formula & functional & O 1s shift [eV] & Si 2p shift of the left atom [eV] \\
\hline
Si–CH2–Si dimer capped with H3CO on the left and H on the right and strained by +1.5% & VASP (PBE, half hole) & -0.11 & 1.12 \\